At the PBEsol level, LaScO3 (R-3c) (at 2 GPa) shows a hole effective mass (harmonic mean over directions) of 0.815 m0.
At the PBE level, LiLuO2 (R-3m) shows a hole effective mass (harmonic mean over directions) of 2.189 m0.
According to PBEsol, SrCaZr2O6 (P4/mmm) (remark: doubtful) has a hole effective mass (harmonic mean over directions) of 1.244 m0.
At the PBE level, beta-NaFeO2-type GeN2Zn shows a hole effective mass (harmonic mean over directions) of 0.442 m0.
According to MS2, Li2NbO6Ta (P4/m) (at p = 5 GPa) has a hole effective mass (harmonic mean over directions) of 1.758 m0.
At the PBEsol level, AlGa2In2P5 (Cm) shows a hole effective mass (harmonic mean over directions) of 0.217 m0.
At the r²SCAN level, O3PbSb (Fm-3m) (remark: doubtful: the gap is so narrow that the bands may be inverted) shows a hole effective mass (harmonic mean over directions) of 0.532 m0.
At the rev-vdW-DF2 level, BeF4Sr (Pmmn) (remark: doubtful) shows a hole effective mass (harmonic mean over directions) of 4.476 m0.
According to LDA, ordered Sb2Se1.5Te1.5 (Pmn2_1) (-0.5% equibiaxial strain in (010)) has a hole effective mass (harmonic mean over directions) of 0.735 m0.
According to GFN1-xTB (tight binding), ordered Sn0.25Si0.75C (P-43m) (uniaxial strain ε = -0.8% along [111]) (remark: doubtful) has a hole effective mass (harmonic mean over directions) of 1.060 m0.
At the MS2 level, Ba3O9SnZr2 (P4/mmm) (at p = 4 GPa) shows a hole effective mass (harmonic mean over directions) of 1.351 m0.
At the PW91 level, Mg2S3SeZn2 (Amm2) (-2% equibiaxial strain in (100)) shows a hole effective mass (harmonic mean over directions) of 0.534 m0.
At the PBEsol level, AlInN3Sc (P3m1) shows a hole effective mass (harmonic mean over directions) of 0.705 m0.
At the r²SCAN level, BaO6PbSn2 (P4/mmm) (remark: doubtful) shows a hole effective mass (harmonic mean over directions) of 1.445 m0.
At the PBEsol level, Al2LaO6Y (Fm-3m) shows a hole effective mass (harmonic mean over directions) of 0.783 m0, a Voigt–Reuss–Hill shear modulus of 144.2 GPa, a Young's modulus (Voigt–Reuss–Hill average) of 352.8 GPa, a C11 of 381.9 GPa and a C12 of 127.5 GPa.
According to PBE+U, O5TiW (Cc) (+2.4% (100) biaxial strain, out-of-plane dimension fixed) (remark: doubtful) has a hole effective mass (harmonic mean over directions) of 2.675 m0.
According to LDA, ordered CdCl1.5Br0.5 (P3m1) has a hole effective mass (harmonic mean over directions) of 1.024 m0, a Voigt–Reuss–Hill shear modulus of 13.23 GPa, a Young's modulus (Voigt–Reuss–Hill average) of 34.60 GPa, a C11 of 64.40 GPa and a C12 of 25.49 GPa.
At the PBE+D3(BJ) level, AlB3N4 (Imm2) (at p = 6 GPa) (remark: doubtful) shows a hole effective mass (harmonic mean over directions) of 1.112 m0.
According to PBE+D4, AsFSrZn (P4/nmm) (cell parameters taken from SrZnPF) has a hole effective mass (harmonic mean over directions) of 0.351 m0.
According to LDA, AlN (at p = 12 GPa) has a hole effective mass (harmonic mean over directions) of 0.691 m0.
According to mBJ, BiO6Pb2Ta (R-3) (uniaxial strain ε = +2% along [11-20]) (remark: doubtful) has a hole effective mass (harmonic mean over directions) of 0.564 m0.
According to PW91, GePt2SiTi2 (R3m) (+1% equibiaxial strain in (11-20)) has a hole effective mass (harmonic mean over directions) of 0.692 m0.
At the mBJ level, AsLi3O4 (Pnma) (cell parameters taken from Li3PO4) (remark: doubtful) shows a hole effective mass (harmonic mean over directions) of 5.804 m0.
According to PBE, CsSi (I4_1/acd) has a hole effective mass (harmonic mean over directions) of 1.161 m0.